{"formula": "Fr4HgAsP", "sg": "P21/m", "xc": "DFT (PBEsol)", "remark": "doubtful: it relaxed to a cell whose proportions differ from the given one's by over 8%", "ΔH_mix relative to Fr4HgP2 (R-3m) and Fr4HgAs2 (R-3m) [meV/atom]": 0.401}